formula, symmetry, theory, remark, formation energy [eV per atom]
La₅As₄Bi, "R3̄m, no. 166", HSE06 hybrid DFT, doubtful: it includes the strain energy of another functional's geometry, -1.70